Within DFT (LDA), a neutral Se-on-Na antisite (site 1 of 4) in Na4MgSi2Se6 (space group No. 5) (calculated in a cell of 26 atoms) is found to have a net magnetic moment of the simulation cell (spin only) of 1 μB and a largest on-site spin moment of 0.563 μB.